First-principles data

## ordered PbCd3Se2Te0.5S1.5 (Fmm2)
HSE06 results
density: 5.477 g/cm³
mean distance to the nearest neighbour: 2.649 Å
lattice constant a: 8.751 Å
lattice constant b: 8.873 Å
lattice constant c: 25.43 Å
mean distance from Te to its 4 nearest neighbours: 2.810 Å

## yttrium scandium carbide Y2ScC (C2/c)
r²SCAN results
density: 4.120 g/cm³
mean distance to the nearest neighbour: 2.389 Å
lattice constant a: 6.098 Å
lattice constant b: 10.85 Å
lattice constant c: 6.111 Å
β of the conventional cell: 110.6 °

## lithium titanium cobalt silicide LiTi3Co8Si4 (Pm-3m)
PBEsol results
density: 6.873 g/cm³
mean distance to the nearest neighbour: 2.428 Å
lattice constant a: 5.619 Å
mean distance from Ti to its 8 nearest neighbours: 2.430 Å
mean distance from Li to its 8 nearest neighbours: 2.443 Å

## GeS2 (P21/c)
r²SCAN+D3(BJ) results
density: 3.121 g/cm³
mean distance to the nearest neighbour: 2.221 Å
lattice constant a: 6.124 Å
lattice constant b: 8.130 Å
lattice constant c: 5.978 Å
β of the conventional cell: 102.0 °
expt.: GeS2 (phase not stated): density 3.01 g/cm³

## Sn3PtS8 (P-3m1)
r²SCAN+D3(BJ) results
density: 5.115 g/cm³
mean distance to the nearest neighbour: 2.470 Å
lattice constant a: 7.259 Å
lattice constant c: 5.746 Å
mean distance from Sn to its 6 nearest neighbours: 2.564 Å
mean distance from Pt to its 6 nearest neighbours: 2.401 Å

## Nb4Si4BiSb3 (I4mm)
r²SCAN results
density: 7.881 g/cm³
mean distance to the nearest neighbour: 2.710 Å
lattice constant a: 5.192 Å
lattice constant c: 16.54 Å
mean distance from Sb to its 9 nearest neighbours: 3.070 Å
mean distance from Bi to its 9 nearest neighbours: 3.070 Å

## ordered HfSn0.5Si0.5O4 (Imm2)
r²SCAN results
density: 7.835 g/cm³
mean distance to the nearest neighbour: 1.906 Å
lattice constant a: 6.542 Å
lattice constant b: 6.636 Å
lattice constant c: 6.168 Å
mean distance from Sn to its 6 nearest neighbours: 2.065 Å

## CaBiSbO6 (P312)
HSE06 results
density: 6.106 g/cm³
mean distance to the nearest neighbour: 2.053 Å
lattice constant a: 5.384 Å
lattice constant c: 5.056 Å
mean distance from Bi to its 6 nearest neighbours: 2.092 Å
mean distance from Sb to its 6 nearest neighbours: 1.994 Å

## Yb2Pd3Ir intermetallic (R-3m)
r²SCAN results
density: 13.36 g/cm³

## CaCoO2 (Cmmm)
r²SCAN results
density: 4.449 g/cm³
mean distance to the nearest neighbour: 2.076 Å
lattice constant a: 6.690 Å
lattice constant b: 9.178 Å
lattice constant c: 3.186 Å
mean distance from Co to its 2 nearest neighbours: 1.994 Å

## ZnCdGePbAs4 (C2)
r²SCAN results
density: 6.048 g/cm³
mean distance to the nearest neighbour: 2.511 Å
mean distance from Zn to its 4 nearest neighbours: 2.451 Å
mean distance from Cd to its 4 nearest neighbours: 2.625 Å

## ordered Cu2Zn0.5Cd0.5GeS2Te2 (P1)
r²SCAN results
density: 5.434 g/cm³
mean distance to the nearest neighbour: 2.382 Å
lattice constant a: 6.894 Å
lattice constant b: 7.000 Å
lattice constant c: 8.123 Å
mean distance from Cd to its 4 nearest neighbours: 2.675 Å

## Ca2Pt2SiGe5 (Amm2)
r²SCAN results
density: 7.367 g/cm³
mean distance to the nearest neighbour: 2.597 Å
lattice constant a: 6.221 Å
lattice constant b: 6.278 Å
lattice constant c: 9.944 Å
mean distance from Ca to its 18 nearest neighbours: 3.387 Å

## Y3BiC6N12 (R3)
HSE06 results
density: 3.257 g/cm³
mean distance to the nearest neighbour: 1.428 Å
lattice constant a: 6.531 Å
lattice constant c: 29.65 Å
mean distance from Y to its 6 nearest neighbours: 2.359 Å
mean distance from Bi to its 6 nearest neighbours: 2.442 Å

## InAlGa3BP6 (Cm)
HSE06 results
density: 3.861 g/cm³
mean distance to the nearest neighbour: 2.246 Å
lattice constant a: 19.88 Å
lattice constant b: 3.799 Å
lattice constant c: 6.610 Å
β of the conventional cell: 109.3 °

## RuNiPt4 (Amm2)
r²SCAN results
density: 17.87 g/cm³
mean distance to the nearest neighbour: 2.672 Å
lattice constant a: 4.546 Å
lattice constant b: 2.725 Å
lattice constant c: 14.10 Å
mean distance from Ni to its 12 nearest neighbours: 2.720 Å